Gd2W3O12 in P213, no. 198 by r2SCAN -> calculated density 4.48 g/cc, E_compound − E_competing phases 35 meV/atom, cohesive energy (E_coh) 6.69 eV atom⁻¹; vs lab value: Gd2W3O12 (C2/c): density 7470 kg/m³
Sc2RuSi in Fm-3m, no. 225 by r2SCAN -> calculated density 5.41 g/cc, E_compound − E_competing phases 179 meV/atom, cohesive energy (E_coh) 5.38 eV atom⁻¹, DOS at E_F 0.43 per eV per atom
Nb4RuGe3 in I4/mcm, no. 140 by r2SCAN -> calculated density 8.91 g/cc, E_compound − E_competing phases 67 meV/atom, cohesive energy (E_coh) 5.91 eV atom⁻¹, DOS at E_F 0.62 per eV per atom
K7CN2 in C2/m by r2SCAN -> calculated density 1.06 g/cc, E_compound − E_competing phases 39 meV/atom, cohesive energy (E_coh) 2.57 eV atom⁻¹